Ru-doped Σ19 (116)[1-10] symmetric tilt grain boundary of bcc Mo, occupying Mo lattice sites, 1.63 solutes per nm²
functional: r²SCAN
minimum Ru–Mo separation: 2.52 Å
Bader charge of the Ru solute: -1.04 e
GB expansion along the plane normal, referenced to the clean GB: -0.06 Å